## an O vacancy holding one H in amorphous In-Ga-Zn oxide (In:Ga:Zn = 4:1:1)
HISS results
remark: a learned potential made the glass; not checked against measurements; leaves out sites that trap nothing; some of its traps are shallow in r2SCAN, and may ionise in a larger cell
σ[ε(+1/-1)], site-to-site: 0.34 eV
spread (1σ) of the +1/-1 defect transition level over sites, once any downhill hop has occurred in each charge state: 0.35 eV

## V_O in amorphous In-Ga-Zn-O (In:Ga:Zn = 2:3:1 at. ratio)
HSE06 (relaxed in HSE06) results
remark: a learned potential made the glass; not checked against measurements; the RPA puts such levels lower in energy; some of its traps are shallow in r2SCAN, and may ionise in a larger cell
σ[ε(+2/0)], site-to-site: 0.40 eV
spread (1σ) of the +2/0 defect transition level over sites, once any downhill hop has occurred in each charge state: 0.33 eV
site-to-site spread (SD) of the +2/0 CTL, both charge states held at one site: 0.36 eV

## one F atom replacing one O atom in amorphous In-Ga-Zn oxide (In:Ga:Zn atomic ratio 5:1:6)
r2SCAN meta-GGA results
remark: a learned potential made the glass; not checked against measurements; some sites trap no further electrons; some of its traps are shallow in r2SCAN, and may ionise in a larger cell
σ[ε(+1/-1)], site-to-site: 0.29 eV

## chlorine-on-oxygen substitutional defect in Ga2O3 (amorphous)
DD-PBE0 results
remark: a learned potential made the glass; not checked against measurements
σ[ε(+1/-1)], site-to-site: 0.18 eV

## doubly H-occupied O vacancy in amorphous indium gallium zinc oxide (In:Ga:Zn = 1:1:2)
DD-PBE0 results
remark: a learned potential made the glass; not checked against measurements
σ[ε(+2/0)], site-to-site: 0.24 eV
spread (1σ) of the +2/0 defect transition level over sites, once any downhill hop has occurred in each charge state: 0.27 eV

## doubly H-occupied O vacancy in amorphous indium gallium oxide (In/Ga = 1/2)
HISS results
remark: a learned potential made the glass; not checked against measurements
σ[ε(+2/0)], site-to-site: 0.28 eV
spread (1σ) of the +2/0 defect transition level over sites, once any downhill hop has occurred in each charge state: 0.25 eV

## doubly H-occupied O vacancy in amorphous indium gallium oxide (In/Ga = 3/1)
HSE06 (relaxed in HSE06) results
remark: a learned potential made the glass; not checked against measurements; the RPA puts such levels lower in energy
σ[ε(+2/0)], site-to-site: 0.15 eV
spread (1σ) of the +2/0 defect transition level over sites, once any downhill hop has occurred in each charge state: 0.14 eV

## amorphous indium gallium zinc oxide (In:Ga:Zn = 5:1:3 in atomic ratio) with interstitial hydrogen
DD-PBE0 results
remark: a learned potential made the glass; not checked against measurements
site-to-site standard deviation of the charge transition level ε(+1/-1) with the -1 state restricted to the hydride: 0.19 eV